{"formula": "PdTi3", "sg": "No. 139", "xc": "rev-vdW-DF2", "remark": "doubtful: the average over energy may be far from the value at the Fermi level itself, and can even change the other way", "density of states within about 0.2 eV of the Fermi level [states/eV per atom]": 1.573}
{"formula": "BaGaGe", "sg": "No. 187", "xc": "HSE", "density of states within about 0.2 eV of the Fermi level [states/eV per atom]": 0.365, "mean Fermi velocity [10⁵ m/s]": 6.896}
{"formula": "Ca2CoNiIn4", "sg": "Amm2", "case": "on the lattice of Ca2NiAuIn4", "xc": "DFT-LDA", "density of states within about 0.2 eV of the Fermi level [states/eV per atom]": 0.725, "spin polarisation near the Fermi level [%]": -19.12, "largest spin moment on one atom [μB]": 0.471}
{"formula": "GeLa2Ni3", "sg": "No. 187", "case": "+1% biaxial strain in the (0001) plane", "xc": "GGA-PBEsol", "density of states within about 0.2 eV of the Fermi level [states/eV per atom]": 0.677, "energy relative to the unstrained cell [meV/atom]": 2.068, "mean in-plane stress, positive in tension [GPa]": 1.680}
{"formula": "Al2Ca2In", "sg": "No. 71", "xc": "r²SCAN", "density of states within about 0.2 eV of the Fermi level [states/eV per atom]": 0.560, "Drude plasma energy (mean over directions) [eV]": 4.872, "resistivity times mean free path, ρλ (mean over directions) [10⁻¹⁶ Ω m²]": 15.22}
{"formula": "K2Ag4BiAs", "sg": "Pmm2", "xc": "GGA-PBEsol", "density of states within about 0.2 eV of the Fermi level [states/eV per atom]": 0.071, "shear modulus (Hill average) [GPa]": 9.75, "Young's modulus (Hill average) [GPa]": 25.41, "Poisson's ratio (Hill average)": 0.303, "longitudinal speed of sound in a polycrystal [km/s]": 2.394, "transverse speed of sound in a polycrystal [km/s]": 1.272}
{"formula": "Ba2GaPd", "sg": "No. 160", "xc": "WC", "density of states within about 0.2 eV of the Fermi level [states/eV per atom]": 1.051, "mean Fermi velocity [10⁵ m/s]": 2.970}
{"formula": "Ga3Pd2", "sg": "No. 164", "xc": "LAK", "density of states within about 0.2 eV of the Fermi level [states/eV per atom]": 0.267}
{"formula": "AgRu2W", "sg": "No. 63", "case": "on the lattice of WRu2Ir", "xc": "r2SCAN+SOC", "density of states within about 0.2 eV of the Fermi level [states/eV per atom]": 0.875}
{"formula": "TiCoAl2", "sg": "P4/mmm", "xc": "DFT-LDA", "density of states within about 0.2 eV of the Fermi level [states/eV per atom]": 0.851, "mean Fermi velocity [10⁵ m/s]": 3.074, "largest spin moment on one atom [μB]": 0.000}
{"formula": "HfLaOY2", "sg": "No. 123", "xc": "GGA-PBEsol", "density of states within about 0.2 eV of the Fermi level [states/eV per atom]": 0.988, "shear modulus (Hill average) [GPa]": 46.24, "Young's modulus (Hill average) [GPa]": 116.2, "elastic constant C11 [GPa]": 127.2, "elastic constant C12 [GPa]": 71.10, "elastic constant C13 [GPa]": 47.18}
{"formula": "ordered Ga0.5Al1.5NBi", "sg": "No. 35", "case": "on the lattice of GaAl3N2Sb2", "xc": "HSE", "density of states within about 0.2 eV of the Fermi level [states/eV per atom]": 0.199}